First-principles data

Within DFT (PBE), HfMoSi (F-43m) (on the lattice of HfCoSi) is found to have an average nearest-neighbor distance ⟨d_NN⟩ of 2.504 Å and a mean distance between the molybdenum site and the 8 closest atoms of 2.504 Å.
Within DFT (PBE), ordered In0.5Ga0.5AlO3 (No. 8) (+3% biaxial strain in the (100) plane, other dimensions held) is found to have an average nearest-neighbor distance ⟨d_NN⟩ of 1.897 Å, a shortest O nearest-neighbour distance of 1.797 Å and a longest center-to-vertex distance in the O coordination polyhedron of 2.288 Å.
ordered VS1.5Se0.5 (No. 156) (on the lattice of Sn2S3Se) was studied in PBE+D3(BJ), where its average nearest-neighbor distance ⟨d_NN⟩ equals 2.460 Å and its mean distance between the vanadium site and the 6 closest atoms equals 2.481 Å.
Hf2Ti3N5 (I4/mmm) (+2.25% uniaxial strain along [100], other dimensions held) was studied in DFT (PBEsol), where its average nearest-neighbor distance ⟨d_NN⟩ equals 2.104 Å, its shortest Ti nearest-neighbour distance equals 2.034 Å and its longest center-to-vertex distance in the Ti coordination polyhedron equals 2.243 Å.
Within DFT (PBEsol), SnHfO4 (No. 47) (on the lattice of HfTiO4) is found to have an average nearest-neighbor distance ⟨d_NN⟩ of 2.018 Å and a mean distance between the tin site and the 6 closest atoms of 2.021 Å.
Within DFT (r2SCAN), Al5Co2 (No. 194) (+3% biaxial strain in the (0001) plane, other dimensions held) is found to have an average nearest-neighbor distance ⟨d_NN⟩ of 2.422 Å, a shortest Co nearest-neighbour distance of 2.376 Å and a longest center-to-vertex distance in the Co coordination polyhedron of 3.016 Å.
ZnAg2O2 (No. 14) (on the lattice of Na2ZnO2) was studied in DFT (PBE), where its average nearest-neighbor distance ⟨d_NN⟩ equals 2.079 Å and its average distance from the Ag site to its first coordination shell equals 2.468 Å.
Within rev-vdW-DF2, 1T-CrS2 (+1.6% biaxial strain in the (0001) plane, other dimensions held) is found to have an average nearest-neighbor distance ⟨d_NN⟩ of 2.352 Å, a shortest S nearest-neighbour distance of 2.352 Å and a longest center-to-vertex distance in the S coordination polyhedron of 2.352 Å.
Within DFT (PBE), RhSr2O2S2 (No. 44) (+3% biaxial strain in the (001) plane, other dimensions held) is found to have an average nearest-neighbor distance ⟨d_NN⟩ of 2.312 Å, a shortest Sr nearest-neighbour distance of 2.407 Å and a longest center-to-vertex distance in the Sr coordination polyhedron of 3.483 Å.
ScN (No. 186) (on the lattice of GaN) was studied in DFT (PBE), where its average nearest-neighbor distance ⟨d_NN⟩ equals 1.963 Å and its mean distance between the scandium site and the 4 closest atoms equals 1.971 Å.
Pb3ZrSn2O9 (Pmm2) (+1% biaxial strain in the (001) plane, other dimensions held) was studied in DFT (r2SCAN), where its average nearest-neighbor distance ⟨d_NN⟩ equals 2.141 Å, its shortest O nearest-neighbour distance equals 1.977 Å and its longest center-to-vertex distance in the O coordination polyhedron equals 2.195 Å.
Al4AgPd (No. 123) (on the lattice of PdCuAl4) was studied in DFT (PBE), where its average nearest-neighbor distance ⟨d_NN⟩ equals 2.531 Å and its mean distance between the silver site and the 8 closest atoms equals 2.578 Å.
PbSn4Ge3 (No. 6) (+1.5% shear strain between [010] and [001]) was studied in DFT (PBEsol), where its average nearest-neighbor distance ⟨d_NN⟩ equals 2.620 Å, its shortest Ge nearest-neighbour distance equals 2.483 Å and its longest center-to-vertex distance in the Ge coordination polyhedron equals 2.704 Å.
Within DFT (PBEsol), V3NbO8 (No. 10) (+1.2% shear strain between [100] and [010]) is found to have an average nearest-neighbor distance ⟨d_NN⟩ of 1.907 Å, a shortest O nearest-neighbour distance of 1.826 Å and a longest center-to-vertex distance in the O coordination polyhedron of 2.090 Å.
AlPtRhFe (No. 47) (+3% uniaxial strain along [010], other dimensions held) was studied in DFT (PBEsol), where its average nearest-neighbor distance ⟨d_NN⟩ equals 2.618 Å, its shortest Pt nearest-neighbour distance equals 2.618 Å and its longest center-to-vertex distance in the Pt coordination polyhedron equals 2.868 Å.
Within DFT (PBEsol), Cd3HgS4 (P-43m) (on the lattice of Cd3HgSe4) is found to have an average nearest-neighbor distance ⟨d_NN⟩ of 2.633 Å and a mean distance between the sulfur site and the 4 closest atoms of 2.638 Å.
CrO3 (No. 40) (+1.6% biaxial strain in the (010) plane, other dimensions held) was studied in PBE+D3(BJ), where its average nearest-neighbor distance ⟨d_NN⟩ equals 1.627 Å, its shortest Cr nearest-neighbour distance equals 1.581 Å and its longest center-to-vertex distance in the Cr coordination polyhedron equals 1.761 Å.
NiTe2 (No. 164) (on the lattice of PdTe2) was studied in rev-vdW-DF2, where its average nearest-neighbor distance ⟨d_NN⟩ equals 2.664 Å and its mean distance between the nickel site and the 6 closest atoms equals 2.664 Å.
AlBNSb (No. 160) (on the lattice of AlBNAs) was studied in DFT (PBEsol), where its average nearest-neighbor distance ⟨d_NN⟩ equals 1.776 Å and its mean distance between the antimony site and the 3 closest atoms equals 2.137 Å.
Pb2ZrSnO6 (Pmm2) (on the lattice of Pb2TiSnO6) was studied in DFT (PBEsol), where its average nearest-neighbor distance ⟨d_NN⟩ equals 2.095 Å and its mean distance between the zirconium site and the 5 closest atoms equals 2.015 Å.
Within DFT (PBE), NiVSi (No. 189) (on the lattice of VRuSi) is found to have an average nearest-neighbor distance ⟨d_NN⟩ of 2.466 Å and a mean distance between the nickel site and the 4 closest atoms of 2.398 Å.
Within DFT (PBE), HfSO5 (No. 62) (on the lattice of TiSO5) is found to have an average nearest-neighbor distance ⟨d_NN⟩ of 1.586 Å and a mean distance between the hafnium site and the 6 closest atoms of 2.042 Å.
A two-dimensional crystal of NiClI (-1.2% biaxial strain in its plane) was studied in DFT (PBEsol), where its average nearest-neighbor distance ⟨d_NN⟩ equals 2.483 Å, its distance between the outermost atomic planes equals 2.798 Å, its shortest Cl nearest-neighbour distance equals 2.410 Å and its longest center-to-vertex distance in the Cl coordination polyhedron equals 2.410 Å.
ordered Sn0.5Si0.5O2 (No. 4) (+4.5% uniaxial strain along [010], other dimensions held) was studied in DFT (PBE), where its average nearest-neighbor distance ⟨d_NN⟩ equals 1.744 Å, its shortest O nearest-neighbour distance equals 1.630 Å and its longest center-to-vertex distance in the O coordination polyhedron equals 1.986 Å.
Within rev-vdW-DF2, GeBiSb3Te7 (No. 156) (-3.6% biaxial strain in the (0001) plane, other dimensions held) is found to have an average nearest-neighbor distance ⟨d_NN⟩ of 2.991 Å, a shortest Sb nearest-neighbour distance of 2.980 Å and a longest center-to-vertex distance in the Sb coordination polyhedron of 3.138 Å.
Ti5Al2C3 (R-3m) (+3% biaxial strain in the (0001) plane, other dimensions held) was studied in DFT (r2SCAN), where its average nearest-neighbor distance ⟨d_NN⟩ equals 2.296 Å, its shortest Ti nearest-neighbour distance equals 2.106 Å and its longest center-to-vertex distance in the Ti coordination polyhedron equals 2.237 Å.
Sc2AlB3N6 (P-6) (on the lattice of Ga2AlB3N6) was studied in PBE+D3(BJ), where its average nearest-neighbor distance ⟨d_NN⟩ equals 1.544 Å and its mean distance between the scandium site and the 3 closest atoms equals 1.987 Å.
wurtzite AlN (+1.5% biaxial strain in the (0001) plane, other dimensions held) was studied in DFT (PBEsol), where its average nearest-neighbor distance ⟨d_NN⟩ equals 1.914 Å, its shortest N nearest-neighbour distance equals 1.914 Å and its longest center-to-vertex distance in the N coordination polyhedron equals 1.917 Å.
Ag2InGaTe4 (Ama2) (+2% biaxial strain in the (001) plane, other dimensions held) was studied in DFT (PBE), where its average nearest-neighbor distance ⟨d_NN⟩ equals 2.757 Å, its shortest Te nearest-neighbour distance equals 2.715 Å and its longest center-to-vertex distance in the Te coordination polyhedron equals 3.037 Å.
Within r2SCAN+D3(BJ), AsI3 (R-3) (remark: doubtful) is found to have an average nearest-neighbor distance ⟨d_NN⟩ of 2.670 Å, a shortest As nearest-neighbour distance of 2.670 Å and a longest center-to-vertex distance in the As coordination polyhedron of 3.211 Å.
Within DFT (PBEsol), 2H-SiC (+3.38% shear strain between [0001] and [1-100]) is found to have an average nearest-neighbor distance ⟨d_NN⟩ of 1.876 Å, a shortest Si nearest-neighbour distance of 1.874 Å and a longest center-to-vertex distance in the Si coordination polyhedron of 1.897 Å.
Within DFT-LDA, a two-dimensional crystal of SnZrS4 (on the lattice of ZrSnSe4) is found to have an average nearest-neighbor distance ⟨d_NN⟩ of 2.545 Å, a distance between the outermost atomic planes of 2.791 Å and a mean distance between the sulfur site and the 3 closest atoms of 2.576 Å.